Cu3N in Pm-3m, +3% uniaxial strain along [111], other dimensions held
functional: HSE06
mean NN distance: 1.928 angstrom
d_min(N–first shell): 1.928 angstrom
longest N bond length in the first coordination shell: 1.928 angstrom